Calculated properties

compound; system; theory; remark; nuclear quadrupole interaction constant C_Q(¹¹⁵In) [MHz]; quadrupolar asymmetry parameter η_Q
amorphous InGaZnO4; "In atom (bonded to 6 O; 3.93 Å from the defect) at an O vacancy (charge 0; the missing O was bonded to 1 In and 3 Zn; nearest metals In at 1.5 Å, Zn at 2.0 Å, Zn at 2.1 Å, Zn at 2.2 Å and Ga at 3.9 Å)"; r2SCAN; "such values missed their lab check, which had only other elements; a learned potential made the glass"; -112; 0.67